Task: estimate the r²SCAN+rVV10 result for Be2SeS (space group Pmn21).
Answer: bulk modulus 90 GPa